Calculated properties

Co2NiPtB2 [Fmm2]; PET-OMat-S (machine-learned potential); V/N 9.7 A^3/atom
Pb4SnSe5 [I4/mmm], (100) surface, 4.3 Å film; r²SCAN+rVV10 (remark: doubtful: it includes the strain energy of another functional's geometry); specific surface energy 0.33 J/m^2
HfSTe [P3m1], sheet, 1 layer; SevenNet-0 (machine-learned potential) (remark: doubtful: it includes the strain energy of another functional's geometry); formation energy -1.20 eV atom⁻¹
ReNCl4 [I4], neutral Va_Cl defect, 24-atom simulation cell; rev-vdW-DF2; mean outward relaxation of the nearest neighbours around the defect 0.323 Å; largest displacement magnitude among host-lattice atoms 0.339 Å